adsorbate-free Al(111), Cl atom (bonded to Al of the surface; one of 2 alike) of reacted Cl2 (split into 2 × Cl (on Al)), at a coverage of 0.91/nm²; RPBE ΔSCF on r2SCAN+rVV10 geometries (remark: not checked against measurements; other products may be lower); core-level Cl 2p3/2 binding-energy shift (relative to Cl bonded to Cl in gaseous Cl2, after adding the adsorbate-free surface's work function) -5.78 eV
proton-transfer transition state of the gas-phase ligand exchange RhCl3 + HN(CH3)2 → Rh(N(CH3)2)Cl2 + HCl, via the spin-triplet route; ωB97X-D3(BJ); magnitude of the imaginary frequency 248 cm-1; total Hirshfeld charge on the first reactant's atoms -0.15 e; net spin population on the first reactant's atoms 1.97
Al7GaN8 [Cm], Nb at the Ga position (NbGa), ordered phase of the alloy; DD-RSH-CAM; distance from the Nb atom to its nearest neighbour, N (charge +2) 1.92 Å; displacement of the Nb atom from the lattice site (charge +2) 0.05 Å; distance from the Nb atom to its nearest neighbour, N (charge +1) 1.95 Å; displacement of the Nb atom from the lattice site (charge +1) 0.15 Å; distance from the Nb atom to its nearest neighbour, N (charge 0) 2.04 Å; displacement of the Nb atom from the lattice site (charge 0) 0.24 Å
TaI5* + H* → TaI4* + HI* on TaSi2(10-12) (Si termination, precovered with 13.8 H per nm²), periodic surface cell of 1.53 square nanometres; harmonic transition-state theory on r2SCAN+rVV10//rev-vdW-DF2 (remark: the same calculation in rev-vdW-DF2 missed its lab check on clean surfaces' barriers; the surface itself rearranges; the layer rearranges into a higher form than its reference, and a lower one may exist; only an estimate, as no saddle converged; may be too fast, as any rise to the separated fragments isn't counted); log10 of the forward rate constant in s⁻¹ (200 °C, per site at unit coverages) -7.5; log10 of the forward rate constant in s⁻¹ (300 °C, per site at unit coverages) -4.0; log10 of the forward rate constant in s⁻¹ (400 °C, per site at unit coverages) -1.5
V [Im-3m], B interstitial (B_i), energetically preferred site, B with 6 neighboring V; r2SCAN (remark: run without spin, though r2SCAN would give the crystal moments); Bader charge of B -1.62 e; Bader volume of B 11.4 Å³
reaction Cu(hfac)* → Cu(CF3C(O)CC(CF3)O)* + H* on Al/Cu-terminated η2-CuAl(001) (axes b < c < a), hfac: hexafluoroacetylacetonate; harmonic transition-state theory on r2SCAN+rVV10//rev-vdW-DF2 (remark: the same calculation in rev-vdW-DF2 missed its lab check on barriers; the barrier may be too low, as DFT didn't follow the whole path; a much lower path may exist); log10 of the forward rate constant in s⁻¹ (200 °C) -4.7; log10 of the forward rate constant in s⁻¹ (300 °C) -1.4; log10 of the forward rate constant in s⁻¹ (400 °C) 0.9; log10 of the backward rate constant in s⁻¹ (300 °C, per site at unit coverages) 7.6
bare α-quartz SiO2(0001), closed by siloxane bridges, reaction N2H4 → NHNH2* + H* (dissociative adsorption), 1.44 nm² cell; HSE06-D3(BJ)//r2SCAN+rVV10 with a CCSD(T) cluster correction (remark: not checked against measurements); adsorption energy before reaction (negative if bound) -0.33 eV
gaseous InMe2(NSi2H6), name: (disilylamido)dimethylindium; binary-encounter-Bethe (BEB) theory on G0W0 levels//ωB97X-D3(BJ) (remark: not checked against measurements); total electron-impact ionization cross section at 10 eV 0.0967 Å²; total electron-impact ionization cross section at 12 eV 0.912 Å²; total electron-impact ionization cross section at 15 eV 3.62 Å²; total electron-impact ionization cross section at 20 eV 8.93 Å²; total electron-impact ionization cross section at 30 eV 16.0 Å²; total electron-impact ionization cross section at 50 eV 21.2 Å²
amorphous GeS2, reaction S-S + HBr → S-Br + H-S of one molecule with one S-S bond, at one 2.06 Å bond picked for a low product, with the attacked S bonded to 1 S and 1 Ge, and the leaving S to 1 S and 1 Ge at an angle of 114° to the bond; r2SCAN on r2SCAN+rVV10 geometries (remark: the same calculation in r2SCAN+rVV10 missed its lab check on reaction energies; a learned potential made the glass); reaction energy (from the free gas and the empty glass, negative if favourable) -0.38 eV
ferroelectric Pca2_1 Hf0.5Zr0.5O2(001) film sandwiched between Ti-terminated TiN(111) electrodes under short-circuit conditions, 8 cation planes thick, ordered alloy, rock-salt TiN strained to fit the film, abrupt single-domain model, polarization counted from cubic fluorite, with 1 O removed for each outermost cation at its top interface, polarized toward the top interface; LDA on r2SCAN+rVV10 geometries (remark: not checked against measurements; a band edge is near the Fermi level in r2SCAN+rVV10, so carriers may spill into the film; electrons in the film probably pin an interface's barrier; the reference film became distorted at an interface); shift of the top interface's electron barrier from the stoichiometric interface's -0.14 eV
one C atom on free-standing pristine monolayer 1H-MoS2, at the transition state for passing through; HSE06-D3(BJ) on r2SCAN+rVV10 geometries (remark: bonds of the sheet break open); net spin moment 2 μB; calculated gap between the filled and empty levels at Γ (in a periodic sheet of 81 atoms) 0.94 eV
interstitial O near the a-HfO2/a-InGaZnO4 interface, distance 0.0 Å into a-HfO2 from interface 1, bonding: 2 O (q = +2), 1 Ga + 1 Hf + 1 Zn (q = -2); HSE06 (remark: one site in one model; includes a wider rearrangement of the stack; the defect moves or rebonds away from this site; this method missed its lab check); transition level above valence band of amorphous InGaZnO4 (+1/0) 1.11 eV; transition level below conduction band of amorphous InGaZnO4 (+1/0) 1.52 eV; transition level above valence band of amorphous HfO2 (+1/0) 0.84 eV; transition level below conduction band of amorphous HfO2 (+1/0) 4.71 eV